Calculated properties

Calculations on an O atom (bonded to 2 In, 1 Ga and 1 Zn; 3.52 Å from the defect) at an O vacancy (charge 0; the missing O was bonded to 3 In and 1 Ga; nearest metals In at 1.5 Å, In at 2.1 Å, In at 2.4 Å, Ga at 2.8 Å and In at 3.7 Å) in a-InGaZnO$_{4}$ (cooling rate 270 K/ps) with DFT-r2SCAN (remark: such values missed their lab check; a learned potential made the glass) yield a quadrupole coupling C_Q of ¹⁷O of 4.85 MHz and a field-gradient asymmetry η of 0.40.